Simulation summary

Crystal  Space group  System  Theory  Remark  Result
hexagonal Fe2Co3  #187  Ru_Fe (site 1 of 2), 6.25% Ru substitution  PBEsol  doubtful  lattice constant a 2.454 Å; lattice constant c 19.65 Å; mean distance from the doped site to its 12 nearest neighbours 2.449 Å; change in volume per atom 0.705 %
HfZrGe2As2  P4mm  neutral As vacancy (9-fold site), 24-atom cell, from the pure elements  SevenNet-l3i5 (machine-learned potential)  -  formation energy 2.4 eV
VWCo2Ge2  Pmn21  -  HSE06  -  volume 13 Å³/atom
Ba4SrTa4O15  P-3m1  -  r²SCAN  doubtful: the cell and its end members may not have kept one structure  energy of mixing from Ba5Ta4O15 and Sr5Ta4O15 in the P-3m1 structure -0.819 meV/atom
Pd3NiSe6  R3  S substituting for Se (site 1 of 2), 1 in 24  PBEsol  doubtful  density of states within about 0.4 eV of the Fermi level 0.495 states/eV per atom
BaIr4In6  -  (001) film, about 10 Å thick (on the ordered crystal's own axes)  PBEsol  -  computed band gap 0.0 eV
orthorhombic B4PAs2Sb  #25  N_P, on 1 of 8 sublattice sites  PET-MAD-S 1.6 (machine-learned potential)  -  substitution energy 2.6 eV
LaCu2InO4  P-3m1  (11-20) surface, 5.4 Å film  MACE-MPA-0 (machine-learned potential)  -  surface energy 0.7 J/m2